Computed values

[optB88-vdW//rev-vdW-DF2] reaction Hf(N(CH3)2)3(NH2)(Cp)* → Hf(N(CH3)2)2(NH2)(Cp)* + N(CH3)2* on Hf/N-terminated HfN(100) (remark: the same calculation in rev-vdW-DF2 missed its lab check): barrier height from the adsorbed reactant to the transition state = 0.48 eV
[HSE06] quartz (silica) (space group P3_221, no. 154), P-C pair (PSi–CO), spin magnetic moments of 0 and 1 μB in charge states +3 and +2, respectively (remark: one charge is never the lowest (negative U); the pair isn't bound at some charges; an unsure charge correction; one vibration describes it poorly; such barriers missed their lab check, and real ones can be far lower): classical hole capture barrier at charge +2 from the configuration coordinate diagram = 0.06 eV, Eb (Marcus), hole capture, q = +2 = 0.09 eV
[r²SCAN+rVV10] TiN(100) surface, no adsorbates or surface termination groups, reaction InMe2* → InMe* + Me* (further dissociation; following InMe3 → InMe2* + Me*; the grafted In is bonded to one N of the surface), surface cell area 1.16 nm² (remark: its electronic state is in doubt; the reference surface relaxed to a lower form): Bader charge on the reacting Ti atom in the transition state = 1.85 e, Bader charge on the reacting In atom in the transition state = 0.56 e, Bader charge on the reacting C atom in the transition state = -0.46 e
[r2SCAN] Cu (copper) (space group Fm-3m, no. 225), (111) cleavage with Ru replacing Cu atoms at the fracture plane, Γ_Ru = 9.04 nm⁻² (1 per 2 primitive 2D cells), cell charge q = 0, cleaved between atomic planes spaced by 2.06 Å: rigid decohesion energy at an opening of 0.25 Å = 0.317 J/m², rigid decohesion energy at an opening of 0.45 Å = 0.791 J/m², rigid decohesion energy at an opening of 0.65 Å = 1.287 J/m², rigid decohesion energy at an opening of 0.9 Å = 1.836 J/m², rigid decohesion energy at an opening of 1.4 Å = 2.611 J/m², rigid decohesion energy at an opening of 2.2 Å = 3.194 J/m²
[r²SCAN with half a core hole] amorphous indium gallium zinc oxide with an atomic ratio of In:Ga:Zn = 2:1:3, O atom (neighbours Zn at 2.02 Å (which has 5 O), In at 2.10 Å (5 O), In at 2.23 Å (6 O)), melt-quench model no. 4, without defects, 1 eV smearing, energy calibration from the experimental ZnO peak position (remark: not checked against measurements; a learned potential made the glass): σ_peak (O K-edge absorption, 1st of 4 peaks) = 0.97 Mb, σ_peak (O K-edge, 2nd of 4 peaks) = 0.91 Mb, peak absorption cross section σ_peak at the oxygen K edge (3rd peak out of 4) = 0.92 Mb, O K-edge NEXAFS peak height (absolute cross section, 4th of 4 peaks) = 0.39 Mb
[rev-vdW-DF2] the reaction SiF3CH3* → SiF2CH3* + F* on Si-terminated Mo5Si3(110) (remark: this method missed its lab check): barrier height from the adsorbed reactant to the transition state = 0.99 eV, apparent activation barrier, referenced to the gas-phase reactant = 0.68 eV
[LAK ΔSCF on r²SCAN geometries] amorphous Al2O3 between Mo(110) electrodes with 6.2 more O per nm², O atom (bonded to 1 B at 1.37 Å and 1 Al at 1.77 Å with an angle of 119°; bonded to the added B; 2.5 Å into the amorphous Al2O3 from the electrode's outer plane) at interstitial B (1.2 Å outside the electrode's outer plane) in a stack (remark: atoms' shifts narrowly missed their lab check; one small model of the interface; the stack has a lower, rebuilt form; includes a wider rearrangement of the stack; atoms move off their sites): O 1s CLS vs. the same atom with the defect absent = 0.81 eV
[DD-PBE0 on HSE06 geometries] w-aluminum nitride, S-O pair (SN–ON), charge state +1, total spin 1/2, approximate point group C1 (remark: this charge is never the stable one): total net spin on aluminum atoms = 0.62 electrons, total net spin on nitrogen atoms = 0.29 electrons, total net spin on oxygen atoms = 0.09 electrons, total net spin on sulfur atoms = 0.00 electrons
[r2SCAN] a-Ga-Zn-O (cation ratio Ga:Zn = 2:1), Ga atom (bonded to 4 O; 3.48 Å from the defect) at an O vacancy (charge 0; the missing O was bonded to 2 Ga and 1 Zn; nearest metals Ga at 1.2 Å, Ga at 1.5 Å, Zn at 2.7 Å, Ga at 3.5 Å and Zn at 3.6 Å) (remark: not checked against measurements; a learned potential made the glass; includes a lasting rearrangement of the glass; with the core hole its sign may differ): ΔEB(Ga 1s, initial state) with respect to the pristine-film Ga average = 0.55 eV, ΔEB(Ga 1s, initial state) with respect to the same site in the defect-free cell = 0.18 eV
[LAK with a full core hole on r²SCAN geometries] a-In-Zn-O (cation ratio In:Zn = 5:1), O atom (of a hydroxyl; neighbours Zn at 2.06 Å (which has 4 O), In at 2.23 Å (6 O), In at 2.28 Å (5 O); H at 0.982 Å; 0.98 Å from the defect) at interstitial H (charge +1; as a hydroxyl; nearest metals In at 2.4 Å, Zn at 2.5 Å, In at 2.6 Å, Zn at 2.9 Å and In at 3.2 Å) (remark: such values missed their lab check; a learned potential made the glass): defect-induced shift of the same atom's O K-edge onset = 2.00 eV, shift in the center of gravity of the O K-edge absorption relative to the same atom without the defect = 0.88 eV
[r²SCAN + T-matrix and Boltzmann transport] alpha-gallium oxide, substitutional B impurity at the Ga site (BGa), q = +4, B relaxed off-site, no electron–phonon scattering, defect density 1e20 cm⁻³, isotropic average (remark: this method missed its lab check on dopants that give free carriers; rough, as an atom is too loosely held to be harmonic): phonon thermal conductivity at room temperature with the defect's mass mismatch but unchanged force constants = 15.8 W/(m K)
[rev-vdW-DF2] C2H5 on Ru(0001) with 2.9 preadsorbed CH2CHCH2 per nm², 1.02 nm² surface supercell: net adsorbate charge (Bader partitioning of the electron density) = -0.30 e, change in work function due to adsorption = -0.13 eV, upper end of the adsorbate's harmonic vibrational spectrum = 2989 cm⁻¹
[HISS] nitrogen substituting for oxygen together with added fluorine near the amorphous Al2O3/amorphous InGaZnO4 interface, a-InGaZnO4 side of interface 1, d = 6.5 Å (remark: one site in one model; the glass itself may hold the carrier; includes a wider rearrangement of the stack; its depth differs with its charge; the same calculation in HSE06 missed its lab check): thermodynamic charge-state transition energy (+2/-2) measured from the valence band top of amorphous InGaZnO4 = 3.02 eV, thermodynamic charge-state transition energy (+1/-2) measured from the valence band top of amorphous InGaZnO4 = 3.06 eV
[r2SCAN] amorphous indium gallium zinc oxide with an atomic ratio of In:Ga:Zn = 1:3:6, Zn atom (neighbours O at 1.90, 1.90 and 2.00 Å; H at 1.63 Å; nearest metal Zn at 2.82 Å; 1.63 Å from the defect) at interstitial H (charge -1; as H on metal; nearest metals Zn at 1.6 Å, Zn at 1.7 Å, Zn at 2.8 Å, Zn at 2.8 Å and Ga at 2.9 Å) (remark: not checked against measurements; a learned potential made the glass; usually not the lowest form at this charge; includes a lasting rearrangement of the glass; without the cell's charged background, about 0.2 eV higher per unit of positive charge; with the core hole its sign may differ): ΔEB(Zn 1s, initial state) with respect to the pristine-film Zn average = 0.07 eV, ΔEB(Zn 1s, initial state) with respect to the same site in the defect-free cell = -0.60 eV
[HSE06 on r²SCAN geometries] amorphous indium gallium zinc oxide with an atomic ratio of In:Ga:Zn = 3:2:1, O atom (bonded to 3 In and 1 Ga; 3.69 Å from the defect) at interstitial H (charge -1; as H on metal; nearest metals Zn at 1.8 Å, In at 1.9 Å, Ga at 2.6 Å, Ga at 3.0 Å and In at 3.0 Å) (remark: such values missed their lab check; a learned potential made the glass; usually not the lowest form at this charge): ¹⁷O C_Q = -3.90 MHz
[r2SCAN] m-zirconia, H-Ta pair (H_i–Ta_Zr), charge -1, C1 symmetry, local vibrational mode: the 2nd highest of 3: harmonic vibrational frequency = 1266 cm⁻¹, harmonic wavenumber with deuterium substituted for the hydrogen atom of the defect = 921 cm⁻¹
[r2SCAN] iron at the Mo(110)//bcc Ta(110) coincidence interphase boundary, substitution at the Mo site under greatest compression, one solute per 0.63 nm², 9:8 surface-cell ratio, relative rotation 19.5°, Ta under 1.1% and 1.1% strain (remark: not checked against measurements; an idealized interface, with no sites tried inside the Ta; an atom of the conductor has entered the other material): segregation energy relative to a substitutional site in bulk Mo (negative = favorable segregation) = 0.14 eV
[r²SCAN on HSE06 geometries] InGaZnO4 (space group P2/m), Li on Zn's site next to interstitial F, Ga and Zn ordered in rows, charge +1, spin 3/2, about C1 symmetry, nucleus: In with 6 O at 2.15 to 2.25 Å, 5.08 Å from the atom with the most spin (remark: the isotropic part lacks core polarization): Fermi contact hyperfine parameter a of ¹¹⁵In = -6.18 MHz, ¹¹⁵In dipolar hyperfine coupling T (A∥ = A_iso + 2T) = 0.11 MHz
[r2SCAN] amorphous indium gallium zinc oxide with an atomic ratio of In:Ga:Zn = 1:1:2, O atom (bonded to 3 Zn; to 1 In and 3 Zn without the defect; 3.46 Å from the defect) at an O vacancy (charge +2; the missing O was bonded to 1 Ga and 3 Zn; nearest metals Zn at 2.2 Å, Zn at 2.3 Å, Zn at 2.3 Å, Ga at 2.7 Å and Zn at 3.2 Å) (remark: not checked against measurements; a learned potential made the glass; without the cell's charged background, about 0.2 eV higher per unit of positive charge; with the core hole its sign may differ): ΔEB(O 1s, initial state) with respect to the pristine-film O average = -0.28 eV, ΔEB(O 1s, initial state) with respect to the same site in the defect-free cell = 0.00 eV
[DLPNO-CCSD(T)/CBS//B3LYP-D4 plus ωB97M-V/SMD solvation] cleavage of the Si–O bond in Si(OH)3-OH by aqueous NH3, 3 additional explicit water molecules, 1 M etchant, associative mechanism (remark: this method missed its lab check): Gibbs free energy change from the separated reactants to the product complex at 25 °C = 84.6 kJ mol⁻¹
[r2SCAN] amorphous indium gallium zinc oxide with an atomic ratio of In:Ga:Zn = 1:4:1, O atom (bonded to 1 In, 2 Ga and 1 Zn; 2.65 Å from the defect) at interstitial H (charge -1; as a hydroxyl; nearest metals Ga at 2.5 Å, In at 2.7 Å, In at 2.8 Å, In at 3.2 Å and Ga at 3.2 Å) (remark: such values missed their lab check; a learned potential made the glass; metals trap two of the electrons, and in HSE06 such forms are almost never as stable as charge +1): ¹⁷O C_Q = -3.24 MHz, η (EFG) = 0.40
[binary-encounter-Bethe (BEB) theory on G0W0 levels//ωB97X-D3(BJ)] gaseous LaCl3(PH3), name: trichloro(phosphine)lanthanum (remark: not checked against measurements): electron-impact total ionization cross section (TICS) at 12 eV = 0.720 Å², electron-impact total ionization cross section (TICS) at 15 eV = 4.22 Å², electron-impact total ionization cross section (TICS) at 20 eV = 9.42 Å², electron-impact total ionization cross section (TICS) at 30 eV = 15.9 Å², electron-impact total ionization cross section (TICS) at 50 eV = 20.6 Å², electron-impact total ionization cross section (TICS) at 70 eV = 21.1 Å²
[r²SCAN+rVV10] amorphous Si3N4 substrate covered with NH2 at 4.3 per nm² and NH at 4.3 per nm², etch step (*N)2(*NH)SiF + HF(g) + HF(g) → (*N)(*NH)SiF2 + *NH + HF(g) (HF breaking the Si-N back bond (to *N), with a second HF as the proton's relay), attack on the 1.78 Å bond of the Si with pre-reaction bonds to F (1.61 Å) and N (1.70, 1.78, 1.82 Å), in a cell of 1.16 nm² (remark: its edge-sharing tetrahedra may be unusually reactive; one patch of a glass that a learned potential made; one site of one small amorphous model; the surface is metastable, as it has a lower form): vacuum-aligned highest occupied level of the product slab, free of gaseous products = -4.82 eV, E_LUMO of the reacted slab (E_vac = 0, any gas product removed) = -0.87 eV, change in supercell dipole along the outward surface normal, from the pre-reaction surface to the post-reaction surface free of gaseous products = -0.01 e Å
[LAK on r²SCAN geometries] amorphous indium gallium zinc oxide with an atomic ratio of In:Ga:Zn = 2:3:1, In atom (bonded to 5 O; 3.54 Å from the defect) at an O vacancy (charge 0; the missing O was bonded to 2 In, 1 Ga and 1 Zn; nearest metals Zn at 1.6 Å, Ga at 1.7 Å, In at 2.4 Å, In at 2.6 Å and In at 3.5 Å) (remark: such values missed their lab check, which had only other elements; a learned potential made the glass): ¹¹⁵In NQCC (C_Q) = 211 MHz
[G0W0@ωB97X-D3(BJ)//ωB97X-D3(BJ)] gaseous FeO(OH)2, name: dihydroxooxoiron (remark: not checked against measurements): IE of occupied level 7, numbered from the top with degenerate levels merged = 12.4 eV, IE of occupied level 8, numbered from the top with degenerate levels merged = 12.8 eV, IE of occupied level 9, numbered from the top with degenerate levels merged = 13.1 eV, IE of occupied level 10, numbered from the top with degenerate levels merged = 13.9 eV, IE of occupied level 11, numbered from the top with degenerate levels merged = 14.5 eV, IE of occupied level 12, numbered from the top with degenerate levels merged = 14.6 eV
[LAK on r²SCAN geometries] a-In-Ga-O (cation ratio In:Ga = 1:1), Ga atom (bonded to 4 O at 1.81 to 1.88 Å) (the lower in coupling of 2 such), quenched sample no. 7, free of defects (remark: such values missed their lab check; a learned potential made the glass): NQCC C_Q for Ga-71 = 15.7 MHz
[r²SCAN+rVV10] amorphous carbon hydrogenated to 36 at.% H (model composition C96H54), reaction C=C + NH3 → C(NH2)-CH of one molecule with one C=C bond, at one 1.36 Å bond picked for a low transition state, with the attacked C bonded to 3 C, and the double bond's other C to 3 C at angles of 117° and 124° to the bond (remark: this method missed its lab check on reaction energies; the glass is a bond-switching model): Gibbs free energy of reaction at 25 °C with each gas at 1 bar = 0.33 eV, Gibbs free energy of reaction at 400 °C with each gas at 1 bar = 1.03 eV, Gibbs free energy of reaction at 900 °C with each gas at 1 bar = 1.93 eV
[G0W0@ωB97X-D3(BJ)//ωB97X-D3(BJ)] gaseous Ni(C2Me2)(CO)3, name: (2-butyne)tricarbonylnickel (remark: not checked against measurements): IE of occupied level 13, numbered from the top with degenerate levels merged = 16.1 eV, IE of occupied level 14, numbered from the top with degenerate levels merged = 16.6 eV, IE of occupied level 15, numbered from the top with degenerate levels merged = 18.7 eV, IE of occupied level 16, numbered from the top with degenerate levels merged = 18.9 eV, IE of occupied level 17, numbered from the top with degenerate levels merged = 22.4 eV, IE of occupied level 18, numbered from the top with degenerate levels merged = 24.2 eV
[r²SCAN ΔSCF] m-hafnium oxide, S-F pair (SO–FO), charge -1, on the O site with 3 Hf at 2.04 to 2.14 Å, atom: Hf with 5 O at 2.12 to 2.21 Å, 1 F at 2.36 Å and 1 S at 2.36 Å, 2.2 Å from the defect (remark: such values missed their lab check, which had only other elements; the frozen core may make Hf's shifts 10 to 20% too large): Hf 4f BE shift due to initial-state effects, relative to the perfect lattice = -0.73 eV
[r²SCAN on r²SCAN+rVV10 geometries] pristine Pd(111), adsorbed product of the step H2O → OH* + H* (H2O dissociates at a bond to H), coverage 0.95 × 10¹⁴ cm⁻² (remark: the product may have lower forms): electron work function (EWF) with adsorbate = 4.93 eV
[HSE06] bixbyite In2O3 (space group Ia-3), Al on In's site next to Mg on In's site, charge 0, spin 1/2, on the In site with 6 O at a mean 2.18 Å and the In site with 6 O at a mean 2.19 Å, about C1 symmetry, nucleus: In with 6 O at 2.12 to 2.26 Å, 2.26 Å from the atom with the most spin (remark: a lower, rearranged state exists; the isotropic part lacks core polarization): Fermi contact hyperfine parameter a of ¹¹⁵In = -104 MHz, ¹¹⁵In dipolar hyperfine coupling T (A∥ = A_iso + 2T) = -2.67 MHz
[rev-vdW-DF2//r²SCAN+rVV10] F-covered Re(0001) (3.8 F atoms per nm² on the terrace), etch step *ReF3 + *F → ReF4(g) (the Re is an adatom, and takes F from the terrace), surface unit cell of 1.05 nm² (remark: not checked against measurements; a structure isn't fully relaxed; the path was followed in a higher electronic state): ΔE‡ = 0.69 eV